crystal	space group	method	result
sodium iron phosphate	Pnma	DFT-HSE06	calculated band-gap energy 3.92 eV
FeGa2Cl6	C2/c	r2SCAN+U+rVV10	enthalpy of formation -1.14 eV atom⁻¹
SrPbHgO2Cl2	Cm	r2SCAN with spin–orbit coupling	valence-band spin splitting Δ_v 54 meV; spin-splitting coefficient α_VB 0.22 eV Å; SOC-induced conduction-band spin splitting 110 meV; CB spin-splitting coefficient α 0.79 eV Å
Sr2ZnNbO6	C2/m	DFT-r2SCAN	size of the Zn NMR quadrupolar coupling C_Q 0.767 MHz; position of the highest-frequency peak in the zinc NQR spectrum 0.229 MHz; electric field gradient V_zz at Nb 0.82 ×10²¹ V/m²; electric field gradient asymmetry η at the niobium nucleus 0.52; size of the Nb NMR quadrupolar coupling C_Q 6.32 MHz; position of the highest-frequency peak in the niobium NQR spectrum 1.03 MHz
CoTh6Cl15	Im-3m	r2SCAN+rVV10	mean atomic volume 31.1 Å^3/atom
ordered BaIn0.5Ga0.5	Amm2	DFT-r2SCAN	electric field gradient V_zz at In -5.75 ×10²¹ V/m²; electric field gradient asymmetry η at the indium nucleus 0.09; size of the In NMR quadrupolar coupling C_Q 107 MHz; position of the highest-frequency peak in the indium NQR spectrum 17.9 MHz; electric field gradient V_zz at Ga -4.70 ×10²¹ V/m²; electric field gradient asymmetry η at the gallium nucleus 0.01
SrPuCl6	R-3	DFT-HSE06	calculated smallest direct gap 2.89 eV
OsO4	C2/c	r2SCAN+rVV10	n-type DOS effective mass 4.1 m_0; effective density of states in the conduction band at room temperature 2.1e+20 cm^-3; ΔE to next CB 0.00 eV; hole effective mass m_p* 5.5 m_0; density-of-states mass m_d* for holes 11 m_0; effective density of states in the valence band at room temperature 8.9e+20 cm^-3